Formula & Case & Method & Remark & Stable charge across the gap of β-Ga2O3 [e] \\
\hline
O vacancy near the amorphous Al2O3/β-Ga2O3(-201) interface & 3.1 Å into the a-Al2O3 from interface 1 & r2SCAN & one site in one model; shallow levels aren't counted; a lower structure may be missing & 2 \\
oxygen-vacancy–chlorine complex near the interface of a-SiO2-capped β-Ga2O3(-201) & depth 1.0 Å in β-Ga2O3 (from interface 1) & r2SCAN & one site in one model; shallow levels aren't counted & 1 \\